## Sc4GaAsSe2 (space group P2/m)
r²SCAN results
electron occupation of the 4s subshell per arsenic atom: 1.6
centre of gravity of the occupied As 4s states with respect to the Fermi energy: -11.29 eV
electron occupation of the 4p subshell per arsenic atom: 4.1
centre of gravity of the occupied As 4p states with respect to the Fermi energy: -3.10 eV
electron occupation of the 4p subshell per selenium atom: 4.8
centre of gravity of the occupied Se 4p states with respect to the Fermi energy: -4.50 eV

## Sr3Pd7Al2 (space group R-3m)
r²SCAN results
worst-axis resistivity scaling figure of merit ρ0 × λ: 29.1 ×10⁻¹⁶ Ω m²

## La2IrPd3Ga4 (space group P-4m2)
r²SCAN results
unscreened plasma frequency: 4.21 eV
root-mean-square Fermi velocity: 4.53 ×10⁵ m/s
ρλ: 13.4 ×10⁻¹⁶ Ω m²
ħω_p,min: 2.76 eV
largest intraband plasma frequency: 4.77 eV
ρ0λ along the best axis: 10.4 ×10⁻¹⁶ Ω m²

## LaMoRuP2 (space group I-4m2)
r²SCAN results
imaginary part of the dielectric constant due to interband transitions at 0.5 eV: 56
imaginary part of the dielectric constant due to interband transitions at 0.75 eV: 35
imaginary part of the dielectric constant due to interband transitions at 1 eV: 18
imaginary part of the dielectric constant due to interband transitions at 1.25 eV: 15
imaginary part of the dielectric constant due to interband transitions at 1.5 eV: 15
imaginary part of the dielectric constant due to interband transitions at 2 eV: 16

## Pb2InTaO6 (lead indium tantalate) (space group C2/m)
r2SCAN shifted to the HSE06 gap results
refractive index n (λ → ∞): 2.36
high-frequency dielectric constant: 5.56
optical constant n at 589 nm: 2.45
optical birefringence (λ → ∞): 0.031
double refraction for 589 nm light: 0.040
reciprocal dispersive power: 20

## La3Ni2 (space group R-3c)
r²SCAN results
ħω_p (intraband, unscreened): 2.49 eV
minimum principal-axis bare plasma energy ħω_p,min: 2.14 eV
lowest-energy plasmon: 8.83 eV
plasmonic quality factor −ε1/ε2 at 633 nm: 0.17
αs (opaque sample): 39 %
visible light transmission (VLT) through a 10 nm film: 23 %

## PbHfGeO5 (space group C2/c)
r²SCAN results
calculated VBM–CBM gap: 3.55 eV

## (NH4)2OsBr6 (space group I4/mmm)
HSE06 results
calculated smallest direct band-gap energy Eg,dir: 1.44 eV